DFT (PBEsol) run on Ba3ScTi2O9 [P-3m1], substitutional bismuth on the titanium site (Bi_Ti), sublattice concentration 1/4 finished: substitution energy = 5.86 eV
DFT-LDA run on Al4NP3 [R3m], substitutional silicon on the phosphorus site (Si_P) (site 3 of 3), sublattice concentration 1/12 (remark: doubtful: it includes the strain energy of another functional's geometry) finished: substitution energy = 2.47 eV
DFT (PBEsol) run on Cu3Au-type NbIr3, substitutional cadmium on the iridium site (Cd_Ir), sublattice concentration 1/24 finished: substitution energy = 2.07 eV
PET-OMat-S+D3(BJ) (machine-learned potential) run on In2Al6AsSb7 [P3m1], Cd substituting for In (next to 3 As and 1 Sb), 1 in 6 finished: substitution energy = 0.43 eV
MACE-MPA-0+D3(BJ) (machine-learned potential) run on Li2O [Fm-3m], Hf substituting for Li, 1 in 32 (remark: doubtful) finished: substitution energy = 1.96 eV
r2SCAN meta-GGA run on HfMoN [P3m1], C substituting for N, 1 in 9 (remark: doubtful) finished: substitution energy = 0.73 eV
DFT (PBEsol) run on B2PSb [R3m], substitutional silicon on the phosphorus site (Si_P) (site 2 of 2), sublattice concentration 1/18 (remark: doubtful) finished: substitution energy = 0.36 eV
DFT (PBEsol) run on SrAl [Cmcm], substitutional tin on the aluminum site (Sn_Al) (4-fold site), sublattice concentration 1/16 finished: substitution energy = -0.81 eV
PET-OMat-S (machine-learned potential) run on 1T-tantalum disulfide, substitutional antimony on the tantalum site (Sb_Ta), sublattice concentration 1/9 (remark: doubtful: it includes the strain energy of another functional's geometry) finished: substitution energy = 2.95 eV
DFT-LDA run on MnRu2Sb [Fm-3m], substitutional cobalt on the manganese site (Co_Mn), sublattice concentration 1/8 finished: substitution energy = 0.43 eV
r2SCAN meta-GGA run on YCrO4F [C2/m], substitutional bromine on the oxygen site (Br_O) (site 1 of 3), sublattice concentration 1/16 finished: substitution energy = 2.05 eV
MACE-MPA-0 (machine-learned potential) run on Y4GaAsS2 [P2/m], substitutional chlorine on the sulfur site (Cl_S) (site 2 of 2), sublattice concentration 1/8 finished: substitution energy = 1.04 eV